First-principles data

When Se(Te)× in a sheet of Ga2TeSe (36-site supercell) is calculated with LDA (remark: doubtful), the CBM depth below vacuum is 4.60 eV. We ran mBJ on RbKHgO2 (space group Cmcm) and found that its calculated electronic band gap is 3.69 eV. We ran r²SCAN on As substituting for S in Cd3S2Se (space group P-3m1) (1 in 8) (remark: doubtful: the average over energy may be far from the value at the Fermi level itself, and can even change the other way) and found that its density of electronic states g(E) within roughly 0.4 eV on either side of the Fermi level is 0.250 states/eV per atom. When Cl(Br) in Te6O11Br2 (space group Cmcm) (1 of 4 replaced) is calculated with PBE+D3(BJ), the unit-cell parameter a is 11.73 angstrom, the unit-cell edge length b is 6.901 angstrom, the lattice parameter c is 15.53 angstrom, the average distance from the dopant site to its 19 nearest neighbors is 3.498 angstrom and the volumetric strain based on volume per atom is -0.778 %. When a 2D sheet of CdI2-type hafnium diselenide (3-layer-thick film) is calculated with PET-OMat-S+D3(BJ) (machine-learned potential), the cleaving energy is 0.45 J/m2. We ran PBE+D3(BJ) on antimony triselenide (space group Pnma) and found that its calculated minimum direct band gap is 0.831 eV. In the lab, Sb2Se3 (Pnma) shows a smallest direct gap of 1.17 eV (orthorhombic, 298 K). We ran SevenNet-0 (machine-learned potential) on Cs6OBrCl3 (space group R-3c) and found that its ω_max(Γ) of the simulation cell is 186.4 cm^-1 and its mixing enthalpy with respect to R-3c Cs6OCl4 and R-3c Cs6OBr4 is 7.278 meV/atom. We ran WC on P(i)× in Ga4P3As (space group Amm2) (32-site supercell) (remark: doubtful) and found that its calculated maximum bandgap in the neighbourhood of the Fermi energy is 0.283 eV. Experimentally, GaP0.75As0.25 (alloy, F-43m) has a band gap of 2.12 eV (300 K, indirect, single-crystal epitaxial film, optical measurement).